Compound	Space group	Method	Result	experiment
MnOs	Pm-3m	r²SCAN	density 15.13 g/cm^3; energy above the convex hull of competing phases -6 meV per atom; atomisation energy per atom 5.73 eV per atom; N(EF) 0.44 per eV per atom	-
SrAl2S4	Fdd2	HSE06	theoretical minimum vertical gap between the valence and conduction bands 4.35 eV	-
Cs₂NaCrF₅	P4/mmm	r²SCAN	formation energy per atom -2.90 eV per atom	-
pyrophanite (MnTiO₃)	-	r²SCAN	density 4.66 g/cm^3; energy above the convex hull of competing phases -34 meV per atom; atomisation energy per atom 6.11 eV per atom	density = 4.54 g/cm³ (pyrophanite)
CeMg₂ZnIn₃	Fmm2	PBE	formation energy per atom -0.17 eV per atom	-
AgCd2Ti2F14	P21	r2SCAN+U	density 4.34 g/cm^3; energy above the convex hull of competing phases 13 meV per atom	-
Li₃Mn₄Ni₄Ge₄	P4̄3m	r²SCAN	largest local moment 3.66 μ_B; Js 0.93 T; magnitude of the spin polarization at the Fermi level 43 %; magnetic energy difference ΔE = E_other − EFM (lowest-energy other order) 180 meV per magnetic atom	-
Mg₃BN₃	P6̄m2	HSE06	theoretical energy gap 2.61 eV	-
NbI₄	Cmc2₁	r2SCAN+D4	cell volume per atom 37.2 Å³ per atom	-
BiCrO3	Pnma	r2SCAN+U	formation energy per atom -1.82 eV per atom	-
α-Se₂Br₂	-	r2SCAN+D4	theoretical energy gap 1.62 eV	-
spinel CdFe2O4	Fd-3m	r2SCAN+rVV10	shear modulus of elasticity 46 GPa; E-modulus 127 GPa	-